Simulation summary

When the band of the Si-O stretch of O bonded to Hf and Si (mixed with the Hf-O stretch of O bonded to Hf and Si; motion of the slab's own bonds; one mode per cell) at the reacting site after the step O-Hf(C5H5)(NMe2)2* → O-HfH(C5H5)(NMe2)* + MeN=CH2 (earlier: HfCp(NMe2)3 binds at O-H and loses NMe2 as HNMe2) on α-cristobalite SiO2(101) with 4.9 single silanols per nm² (1.6 nm² cell) is calculated with DFT (PBEsol) (remark: the product may have lower forms), the d_avg of the bonds involved in the stretching mode is 1.616 angstrom.
When the band of the Si-H stretch of SiH bonded to Ge and two Si (one mode per cell) at the reacting site before the step SiH2Cl2(g) → SiHCl2* + H* (at two bonded surface atoms (bare Ge and bare Ge)) on Si(110) surface with all other sites capped by H (1.3 nm² cell) is calculated with rev-vdW-DF2, the d_avg of the bonds involved in the stretching mode is 1.511 angstrom.